| Formula | Symmetry | Case | Functional | Remark | Result | observed |
|---|---|---|---|---|---|---|
| ZrS3 | P21/m | I substituting for S (site 2 of 3), 1 in 24 | HSE06+D3(BJ) | doubtful: a missing or small moment may come from starting with too little spin, or none | theoretical largest spacing between adjacent energy levels near the Fermi level 0.347 eV; theoretical electronic gap between occupied and empty levels 0.000 eV; total magnetization of the cell 0.000 Bohr magnetons; maximum spin magnetic moment on a single atom 0.000 Bohr magnetons | undoped ZrS3 (ZrSe3 type, P21/m): optical gap 2.2 eV (optical absorption) |
| In12C2PN3 | P1 | - | DFT-r2SCAN | - | formation energy per atom 0.33 eV per atom | - |
| YRhPO(100) | P4/nmm | 11.7 Å film | DFT-PBEsol | - | average DOS within approximately ±0.2 eV of the Fermi level 0.235 states/eV per atom | - |
| CuAl4 | R-3m | (10-11) surface, 12.1 Å film | EAM (force field) | - | surface energy 1.13 J/m2 | - |
| AgTeF6 | Fm-3m | - | DFT-r2SCAN | - | formation energy per atom -1.90 eV per atom | - |
| RbKMg2BiSb | Imm2 | - | r²SCAN+rVV10 | doubtful | m_h* (harmonic average over directions) 0.490 m_0 | - |
| BaSrNi4Zn6 | Amm2 | - | TM | - | theoretical bandgap energy 0.00 eV | - |
| FePt4Pd4 | I4/mmm | neutral Pd vacancy (V_Pd), 27-atom cell | DFT-r2SCAN | - | average DOS within approximately ±0.4 eV of the Fermi level 0.920 states/eV per atom; electron spin polarization in an energy window around E_F -11.60 %; total magnetization of the cell 17.3 Bohr magnetons; maximum spin magnetic moment on a single atom 3.509 Bohr magnetons | - |
| MoZn3(111) | Pm-3m | 4.4 Å film | MS1 | - | vacuum work function 4.33 eV | - |
| TiVMo2N4 | P-6m2 | substitutional C on the N site (C_N) (next to 3 Mo and 3 V), 1 in 16 | DFT-r2SCAN | - | substitutional energy 1.41 eV | - |
| Ge3Si | P3 | neutral Si vacancy (site 2 of 3), 72-atom cell, Ge-rich | SevenNet-l3i5 (machine-learned potential) | - | defect formation energy 1.60 eV | - |
| ScZr9In2 | P4/mmm | neutral Zr-on-In antisite (Zr_In), 24-atom cell | DFT-PBEsol | - | average DOS within approximately ±0.4 eV of the Fermi level 1.228 states/eV per atom | - |
| SrZrPt2(110) | P4/mmm | 12.0 Å film | DFT-r2SCAN | - | ⟨d_NN⟩ 2.847 Å; height difference between the highest and lowest nuclei in the film 10.48 Å; minimum distance between any two atoms 2.688 Å | - |
| Li2Cu6ZrTiTe8 | F-43m | - | PET-MAD-S 1.6 (machine-learned potential) | - | G_VRH 13.00 GPa; polycrystalline Young's modulus (Hill) 35.09 GPa; highest phonon frequency at q = 0 for the cell used in the calculation 348.4 cm⁻¹; mixing enthalpy with respect to P-43m LiCu3TiTe4 and P-43m LiCu3ZrTe4 0.402 meV atom⁻¹; isotropic Poisson ratio (VRH) 0.350; aggregate compressional wave velocity V_P 3.176 km/s | - |
| Mg3Y3AuCu2 | P31m | - | DFT (LDA) | - | average DOS within approximately ±0.4 eV of the Fermi level 0.866 states/eV per atom | - |
| GeO | Pca2_1 | sheet, 1 layer | rVV10 | - | m_e* 1.00 m_0 | - |